DFT results

| formula | space group | case | functional | remark | result | lab value |
|---|---|---|---|---|---|---|
| Ga6AlN2P5 | Cm | - | DFT-PBEsol | - | reciprocal of the direction-averaged inverse hole effective mass 0.234 mₑ | - |
| Hf5Ta2 | C2/m, no. 12 | - | DFT (r2SCAN) | - | average distance from the Hf site to its first coordination shell 3.170 Å | - |
| ordered Cs0.5Rb0.5Te0.5Se0.5 | P3m1, no. 156 | - | PET-OMat-S (machine-learned potential) | without LO-TO splitting | highest optical phonon frequency at Γ 211 1/cm | - |
| ordered FeCo2Si1.5Ge0.5 | Pmm2, no. 25 | - | DFT-PBEsol | - | density of states within about 0.2 eV of the Fermi energy 0.757 states/eV per atom; degree of spin polarisation around EF -27.38 %; maximum site-projected spin moment 1.970 Bohr magnetons | - |
| SnPt3 | Fm-3m, no. 225 | - | DFT-PBEsol | doubtful: the cell is unstable against strain in DFT | elastic tensor component C11 198.6 GPa; elastic tensor component C12 234.9 GPa; elastic tensor component C44 77.90 GPa | - |
| C28H12F4N4O2S2 | P-1 | - | DFT (LDA) | doubtful: the gap is so narrow that the bands may be inverted | reciprocal of the direction-averaged inverse hole effective mass 1.381 mₑ | - |
| YGeTaO6 | P42nm | - | DFT-PBEsol | - | conduction-band effective mass 1.11 mₑ | - |
| TaTiNbW4Cr | R-3m | R-3m order with 100% unlike pairs | HSE12s | - | theoretical band gap 0.00 eV | - |
| Zr2Pt2GaBi | I-42d | +1% biaxial strain in the (110) plane | DFT-PBEsol | - | volume per atom 21.2 Å^3/atom | - |
| Ag3NO4 | P-43m, no. 215 | - | optPBE-vdW | without LO-TO splitting | highest optical phonon frequency at Γ 772 1/cm | - |
| Zn6HgSe7 | R3m, no. 160 | - | PET-OMat-S (machine-learned potential) | - | lowest zone-centre optic mode frequency (negative when imaginary) 21.66 1/cm | - |
| Sr2FeMoO6 | P4/mmm | P4/mmm order with 67% unlike pairs | DFT-PBEsol | - | theoretical band gap 0.00 eV | Sr2FeMoO6 (double perovskite, P4/mmm): band gap = 0 eV (metallic, no gap) |